{"compound": "adsorbed CH3CH(CH3)OH on the ruthenium (0001) surface already bearing 1.9 methylcyclopentadienyl groups per square nanometer", "system": "simulation cell of 1.59 nm² in the surface plane", "method": "rev-vdW-DF2", "q_ads (Bader) [e]": -0.04, "adsorbate-induced work function change [eV]": -0.28, "highest-frequency harmonic mode of the adsorbate [cm^-1]": 3258}
{"compound": "Si3H8/Mo3Si(110) (Si termination, PF3 precoverage 3.7 nm⁻²)", "system": "simulation cell of 1.35 nm² in the surface plane", "method": "rev-vdW-DF2", "remark": "the layer rearranges into a higher form than its reference, and a lower one may exist", "q_ads (Bader) [e]": -0.24, "adsorbate-induced work function change [eV]": -0.32, "highest-frequency harmonic mode of the adsorbate [cm^-1]": 2161}
{"compound": "atomic Rh bound to the oxygen-modified Rh(211) surface (15.0 O adatoms per nm²)", "system": "simulation cell of 1.07 nm² in the surface plane", "method": "rev-vdW-DF2", "remark": "the surface itself rearranges; the layer rearranges into a higher form than its reference, and a lower one may exist; the search may have missed a lower arrangement of the layer", "q_ads (Bader) [e]": 0.82, "adsorbate-induced work function change [eV]": 0.05, "highest-frequency harmonic mode of the adsorbate [cm^-1]": 272}
{"compound": "SiH3 on Si-terminated HfSi(210) (b < c < a setting)", "method": "rev-vdW-DF2", "q_ads (Bader) [e]": -0.49, "ΔΦ upon adsorption (1 adsorbate per 1.07 nm²) [eV]": -0.19, "highest-frequency harmonic mode of the adsorbate [cm^-1]": 2144}
{"compound": "adsorbed CH2 on the iridium (111) surface already bearing 1.9 methylcyclopentadienyl groups per square nanometer", "system": "simulation cell of 1.61 nm² in the surface plane", "method": "rev-vdW-DF2", "remark": "an adsorbed state may be short-lived", "q_ads (Bader) [e]": -0.27, "adsorbate-induced work function change [eV]": -0.07, "highest-frequency harmonic mode of the adsorbate [cm^-1]": 2951}
{"compound": "Al(acac) adsorbed on Al/Cu-terminated θ-CuAl2(101)", "system": "acac: acetylacetonate", "method": "rev-vdW-DF2", "q_ads (Bader) [e]": -0.50, "ΔΦ upon adsorption (1 adsorbate per 1.41 nm²) [eV]": -0.19, "highest-frequency harmonic mode of the adsorbate [cm^-1]": 3068}
{"compound": "MoO2Cl2 on the clean (001) surface of tetragonal β-Mo2N-type W2N", "system": "molecular adsorption, coverage 0.68 nm⁻²", "method": "r²SCAN+rVV10", "remark": "the surface is metastable, as it has a lower form", "adsorbate net charge from Bader analysis [e]": -1.80, "work function shift upon adsorption [eV]": 0.31}
{"compound": "Pt(cyclo[CCHCHCHCH])(CH3)3* on the Pt(111) surface", "method": "rev-vdW-DF2", "remark": "an adsorbate's ring lies on the surface, and has nearly left its metal; a pose with a barely broken bond is lower; some starts fell apart, so it may be short-lived", "q_ads (Bader) [e]": 0.17, "ΔΦ upon adsorption (1 adsorbate per 1.29 nm²) [eV]": -1.11, "highest-frequency harmonic mode of the adsorbate [cm^-1]": 3096}
{"compound": "SiH2I adsorbed on the Si-terminated (111) face of C54-type TiSi2 after preadsorption of 15.4 F atoms per nm²", "system": "simulation cell of 1.36 nm² in the surface plane", "method": "rev-vdW-DF2", "remark": "the surface itself rearranges; the layer rearranges into a lower form than its reference; an adsorbed state may be short-lived; the layer has a lower arrangement that the search missed; may include a further rebuilding of the surface", "q_ads (Bader) [e]": 0.30, "adsorbate-induced work function change [eV]": -0.30, "highest-frequency harmonic mode of the adsorbate [cm^-1]": 2238}
{"compound": "atomic N adsorbed on AlN(10-10), with one NH2 on each top Al and one H on each top N", "system": "1.08/nm² coverage", "method": "r²SCAN+rVV10", "remark": "at best metastable, as a reacted form is lower in r2SCAN+rVV10", "adsorbate net charge from Bader analysis [e]": -0.08, "vacuum level shift upon adsorption [eV]": 0.09, "adsorbate magnetic moment, Hirshfeld spin analysis, magnitude [Bohr magnetons]": 2.77}
{"compound": "BH3 adsorbed on a (321) molybdenum surface already carrying 1.8 acetylacetonate groups per square nanometer", "system": "1.67 nm² cell, acac: acetylacetonate", "method": "rev-vdW-DF2", "remark": "the layer has a lower arrangement that the search missed", "q_ads (Bader) [e]": -0.87, "adsorbate-induced work function change [eV]": -0.01, "highest-frequency harmonic mode of the adsorbate [cm^-1]": 1880}
{"compound": "GaMe3 adsorbed on bare tetragonal SrTiO3(001), SrO-ended", "system": "coverage 0.83 per nm², intact", "method": "r²SCAN+rVV10", "remark": "the real surface's reconstruction is left out", "adsorbate net charge from Bader analysis [e]": -0.18, "vacuum level shift upon adsorption [eV]": 0.78}
{"compound": "SiClOCH(CH3)2 adsorbed on Si/Ti-terminated Ti5Si3(0001)", "method": "rev-vdW-DF2", "remark": "the program warned about an electronic state", "q_ads (Bader) [e]": -0.94, "ΔΦ upon adsorption (1 adsorbate per 1.44 nm²) [eV]": -0.30, "highest-frequency harmonic mode of the adsorbate [cm^-1]": 3020}
{"compound": "CH3 adsorbed on Si-terminated MnP-type RhSi(011) (axes b < a < c) precovered with 8.8 Cl per nm²", "system": "1.58 nm² cell", "method": "rev-vdW-DF2", "q_ads (Bader) [e]": -0.57, "adsorbate-induced work function change [eV]": -0.12, "highest-frequency harmonic mode of the adsorbate [cm^-1]": 3062}
{"compound": "SiH2(NEt2)2 adsorbed on bare Ta(110)", "system": "molecular adsorption, coverage 0.81 nm⁻²", "method": "r²SCAN+rVV10", "remark": "at best metastable, as a reacted form is lower in r2SCAN+rVV10", "adsorbate net charge from Bader analysis [e]": -1.00, "work function shift upon adsorption [eV]": -1.52}
{"compound": "WF6 on Ge(111) whose top Ge atoms each carry one H", "system": "molecular adsorption, coverage 0.80 nm⁻²", "method": "r²SCAN+rVV10", "remark": "the gap nearly closes, so it's sensitive to the cell and method", "adsorbate net charge from Bader analysis [e]": -0.15, "vacuum level shift upon adsorption [eV]": 0.40}